With r²SCAN+rVV10, we obtain for the reaction Ga-O-H* + Ti(OMe)4 → Ga-O-Ti(OMe)3* + MeOH (next cycle's ligand exchange; following O-H* + GaMe3 → O-GaMe2* + CH4 and then O-GaMe2* + H2O → O-GaMe(OH)* + CH4 and then O-GaMe(OH)* + H2O → O-Ga(OH)2* + CH4; the grafted Ga is bonded to one O and one OH of the surface) on hydroxylated α-cristobalite SiO2(101) (single silanols, 4.9 OH/nm²) (periodic cell with a 1.63 nm² cross section) (remark: includes a rearrangement of the surface; other bonds change too; the reference surface relaxed to a lower form; the starting fragment isn't quite the equation's) a ΔE_ZPE for reactant adsorption before reaction of 0.02 eV.

Calculations on the etch step (*N)2SiF2 + HCl(g) → (*N)SiClF2 + *NH (HCl breaking the Si-N back bond; once the site has reacted with 1 HF) on amorphous Si3N4 with 4.3 NH2 and 4.3 NH per nm² (at the Si that starts bonded to F at 1.59, F at 1.60, N at 1.71 and N at 1.73 Å, whose 1.71 Å bond breaks, 1.16 nm² cell) with r²SCAN+rVV10 (remark: a proton is already shared or passed in the adsorbed state; one patch of a glass that a learned potential made; one site of one small amorphous model; the surface is metastable, as it has a lower form) yield a ΔZPE_ads (before reaction) of 0.15 eV.

Calculations on the ligand transfer F* + CCl4 → Cl* + CFCl3, which hands Cl to a top Zr atom (originally bonded to 5 F and 3 O) on ZrO2(-111) (monoclinic, fluorinated surface, 18.0 F/nm²) (lateral cell area of 1.33 nm²) with r²SCAN+rVV10 (remark: the starting site has a lower form; the surface is metastable, as it has a lower form) yield a zero-point vibrational energy correction to the adsorption energy before reaction of 0.02 eV.

Calculations on the reaction O-H* + GeBr4 → O-GeBr3* + HBr (first ligand exchange) on α-Al2O3(0001) bearing 15.3 bridging OH per nm² (hydroxylated) (periodic cell with a 1.37 nm² cross section) with r²SCAN+rVV10 yield a ΔE_ZPE for reactant adsorption before reaction of 0.01 eV and a reaction zero-point energy change ΔZPE (infinitely separated reactants to infinitely separated products) of -0.15 eV.

Calculations on the reaction O-SnBr3* + H2O → O-SnBr2(OH)* + HBr (co-reactant's ligand exchange; following O-H* + SnBr4 → O-SnBr3* + HBr; the grafted Sn is bonded to one O and one OH of the surface) on hydroxylated wurtzite ZnO(0001) surface with a bridging OH density of 5.6 nm⁻² (1.08 nm² slab cell) with r²SCAN+rVV10 (remark: the polar slab has an unscreened field; the reference surface relaxed to a lower form) yield a ΔE_ZPE of adsorption, prior to reaction of 0.14 eV.